Computed values

ZnScAlO4 (P2/m, #10) by HSE06 with spin-orbit coupling where it matters, at 300 K → electron density-of-states effective mass (HSE06) 0.43 m_e